First-principles data

## InGa₇Se₄S₄ in Pm, Bi_Se defect (site 3 of 4), 1 of 8 replaced
r²SCAN+D3(BJ) results
energy of substitution: 2.5 eV

## chalcopyrite copper aluminium disulphide, Sb_Al defect, 1 of 8 replaced
GGA-PBEsol results
energy of substitution: 3.4 eV